Computed values

B1 In2 N7 Sc4 [No. 44] by MACE-MPA-0 (machine-learned potential) → lowest q = 0 optical phonon frequency ν_opt (minus sign if imaginary) -571.0 1/cm
calcite-type GaBO3 [No. 167], -1.5% [1-100] uniaxial strain by HSE06@PBE → calculated lowest direct bandgap 6.106 eV